DFT results

Crystal; Case; Functional; Magnetic moment within the CuCl's atomic spheres (at 20.61 fs) [μB]; Magnetic moment within the CuCl's atomic spheres (at 37.28 fs) [μB]; Magnetic moment within the CuCl's atomic spheres (at 63.94 fs) [μB]; Magnetic moment within the CuCl's atomic spheres (at 90.71 fs) [μB]; Magnetic moment within the CuCl's atomic spheres (at 130.9 fs) [μB]; Magnetic moment within the CuCl's atomic spheres (at 184.48 fs) [μB]
Cl/Cu(110) at a coverage of 1.4 atoms/nm²; recoil ejection of CuCl from the surface, kick along the outward normal to the group CuCl as a whole with ligands that it shared with its neighbours, which has 7 Cu-Cu and 1 Cl-Cu bonds to the surface and whose Cu lies 1.83 Å below the highest atom, 0.72 nm² cell at 0 K, one trajectory after a recoil of 4.452 eV; r2SCAN molecular dynamics; 0.00; 0.00; 0.00; 0.00; 0.00; 0.00